First-principles data

Compound; Symmetry; Case; Functional; Remark; A_iso(⁶⁹Ga) [MHz]; Anisotropic part (A∥ − a_iso)/2 of the ⁶⁹Ga hyperfine interaction [MHz]
wurtzite GaN; P63mc; Ca on Ga's site next to P on N's site, charge 0, spin 1/2, about C3v symmetry, nucleus: Ga with 4 N at 1.91 to 2.01 Å, 5.11 Å from the atom with the most spin, mean of 3 alike; r²SCAN on HSE06 geometries; "the isotropic part lacks core polarization; in a test radical the isotropic part was over 25% off the all-electron value"; -5.50; 1.02